C12H4O2S5 [P-1]
functional: r2SCAN+rVV10
mean Bader charge (C): -0.15 e
mean Bader charge (H): 0.12 e
mean Bader charge (O): -1.36 e
mean Bader charge (S): 0.82 e

Th4AmO10 [I4/mmm]
functional: DFT (r2SCAN)
mean Bader charge (Th): 2.77 e
mean Bader charge (Am): 2.37 e
mean Bader charge (O): -1.35 e

rhodium gallium antimonide Rh5Ga2Sb [Pbam]
functional: DFT (r2SCAN)
mean Bader charge (Rh): -0.42 e
mean Bader charge (Ga): 0.67 e
mean Bader charge (Sb): 0.75 e

lithium uranium nitride LiUN2 [I41/amd]
functional: DFT (r2SCAN)
mean Bader charge (Li): 0.88 e
mean Bader charge (U): 2.40 e
mean Bader charge (N): -1.64 e

Zr-Ga-Sn compound Zr4GaSn [P4/mcc]
functional: DFT (r2SCAN)
mean Bader charge (Zr): 0.78 e
mean Bader charge (Ga): -1.64 e
mean Bader charge (Sn): -1.47 e

URb2Se3S [Immm]
functional: r2SCAN+rVV10
mean Bader charge (Rb): 0.83 e
mean Bader charge (U): 2.01 e
mean Bader charge (Se): -0.90 e
mean Bader charge (S): -0.96 e

cesium rubidium calcium fluoride Cs3RbCa2F9 [P-3m1]
functional: DFT (r2SCAN)
mean Bader charge (Cs): 0.92 e
mean Bader charge (Rb): 0.90 e
mean Bader charge (Ca): 1.66 e
mean Bader charge (F): -0.78 e

ordered Zn2In0.5Ga0.5 [F-43m]
functional: DFT (r2SCAN)
mean Bader charge (Zn): -0.03 e
mean Bader charge (In): 0.18 e
mean Bader charge (Ga): -0.05 e

Rb3ScSb2Te6 [C2/m]
functional: r2SCAN+rVV10
mean Bader charge (Rb): 0.76 e
mean Bader charge (Sc): 1.71 e
mean Bader charge (Sb): 0.74 e
mean Bader charge (Te): -0.91 e

Chevrel-phase Mo6TlS8
functional: DFT (r2SCAN)
mean Bader charge (Tl): 0.71 e
mean Bader charge (Mo): 1.05 e
mean Bader charge (S): -0.88 e

Ba-Au-In compound BaAu6In4 [P-6]
functional: DFT (r2SCAN)
mean Bader charge (Ba): 1.35 e
mean Bader charge (Au): -0.65 e
mean Bader charge (In): 0.64 e

NaNb4P6O24 [R-3]
functional: DFT (r2SCAN)
mean Bader charge (Na): 0.91 e
mean Bader charge (Nb): 2.76 e
mean Bader charge (P): 3.91 e
mean Bader charge (O): -1.48 e

magnesium copper silicide Mg6CuSi [Amm2]
functional: DFT (r2SCAN)
mean Bader charge (Mg): 1.00 e
mean Bader charge (Cu): -2.93 e
mean Bader charge (Si): -3.06 e

strontium niobium oxide SrNb5O13 [Pbcm]
functional: DFT (r2SCAN)
mean Bader charge (Sr): 1.72 e
mean Bader charge (Nb): 2.82 e
mean Bader charge (O): -1.22 e

Sc2MoRh5B2 [P4/mbm]
functional: DFT (r2SCAN)
mean Bader charge (Sc): 1.65 e
mean Bader charge (Mo): 0.66 e
mean Bader charge (Rh): -0.75 e
mean Bader charge (B): -0.11 e

bismuth gold indium selenide BiAuIn4Se8 [R3m]
functional: r2SCAN+rVV10
mean Bader charge (Bi): 1.16 e
mean Bader charge (Au): 0.08 e
mean Bader charge (In): 1.22 e
mean Bader charge (Se): -0.77 e

yttrium platinum germanide YPt4Ge12 [Im-3]
functional: DFT (r2SCAN)
mean Bader charge (Y): 1.80 e
mean Bader charge (Pt): -1.02 e
mean Bader charge (Ge): 0.19 e

NaLi2PuCl6 [R3]
functional: r2SCAN+U
mean Bader charge (Na): 0.89 e
mean Bader charge (Li): 0.92 e
mean Bader charge (Pu): 2.08 e
mean Bader charge (Cl): -0.80 e

strontium titanium oxide Sr6TiO8 [Fm-3m]
functional: DFT (r2SCAN)
mean Bader charge (Sr): 1.55 e
mean Bader charge (Ti): 2.30 e
mean Bader charge (O): -1.45 e

Ba-Pd-In compound BaPdIn2 [Cmcm]
functional: DFT (r2SCAN)
mean Bader charge (Ba): 1.22 e
mean Bader charge (Pd): -0.98 e
mean Bader charge (In): -0.12 e

nickel silicide Ni3Si2 [Cmcm]
functional: DFT (r2SCAN)
mean Bader charge (Ni): -0.34 e
mean Bader charge (Si): 0.51 e

Eu(OH)2·H2O [P21/m]
functional: DFT (r2SCAN)
mean Bader charge (Eu): 1.65 e
mean Bader charge (O): -1.31 e
mean Bader charge (H): 0.57 e

ytterbium cobalt iron oxide Yb2CoFeO6 [C2/m]
functional: r2SCAN+U
mean Bader charge (Yb): 2.15 e
mean Bader charge (Co): 1.53 e
mean Bader charge (Fe): 1.90 e
mean Bader charge (O): -1.29 e

Hf3Ge2P [Immm]
functional: DFT (r2SCAN)
mean Bader charge (Hf): 1.69 e
mean Bader charge (Ge): -1.64 e
mean Bader charge (P): -1.79 e